First-principles data

hexagonal Cs2MgGeBr6 in P63mc / hybrid DFT (HSE06) / calculated VBM–CBM gap: 3.87 eV
SrCu2As4 in I4/mmm / hybrid DFT (HSE06) / calculated VBM–CBM gap: 0.00 eV
RbGeH3 in P21/m / hybrid DFT (HSE06) / calculated VBM–CBM gap: 3.17 eV
C16 Zr2Rh / r2SCAN+rVV10 / calculated VBM–CBM gap: 0.00 eV; vs experimental value: band gap = 0 eV (a metal, no gap)
monoclinic RbBSe2 in C2/c / r2SCAN+rVV10 / calculated VBM–CBM gap: 2.39 eV
cubic PdAs in Fm-3m / DFT-PBEsol / calculated VBM–CBM gap: 0.00 eV
monoclinic metavanadic acid (VO2(OH)) in Cc / r2SCAN+rVV10 / calculated VBM–CBM gap: 1.43 eV
monoclinic YTeCl in P21/m / r2SCAN+D4 / calculated VBM–CBM gap: 2.05 eV
Sb4Te2S in R-3m / rev-vdW-DF2 / calculated VBM–CBM gap: 0.00 eV
cubic Ca3Ir4Al4 in I-43m / DFT (r2SCAN) / calculated VBM–CBM gap: 0.00 eV
monoclinic KCrSnSe4 in Pm / hybrid DFT (HSE06) / calculated VBM–CBM gap: 1.11 eV
tetragonal MgSnS2 in I41/amd / hybrid DFT (HSE06) / calculated VBM–CBM gap: 0.58 eV
monoclinic Zr2SnO5 in P21/c / hybrid DFT (HSE06) / calculated VBM–CBM gap: 3.10 eV
monoclinic Y3HgInCl12 in C2/m / r2SCAN+rVV10 / calculated VBM–CBM gap: 0.57 eV
cubic ThNiPb in F-43m / DFT (r2SCAN) / calculated VBM–CBM gap: 0.50 eV
monoclinic yttrium oxysulphate (Y2O2(SO4)) in C2/c / hybrid DFT (HSE06) / calculated VBM–CBM gap: 7.00 eV